{"formula": "Na2AcLuSe4", "sg": "P2/m, No. 10", "xc": "MN15", "remark": "doubtful: the cell isn't fully relaxed", "computed smallest direct gap [eV]": 4.120}
{"formula": "WMo2Cr", "sg": "F-43m, No. 216", "xc": "BEEF-vdW", "volume [Å³ per atom]": 14.9}
{"formula": "Hf2ZrTiO8", "sg": "Cmm2, No. 35", "xc": "PBEsol", "formation energy [eV per atom]": -3.37}
{"formula": "ordered In0.5Ga0.5P", "sg": "P3m1, No. 156", "xc": "mBEEF", "volume [Å³ per atom]": 23.2}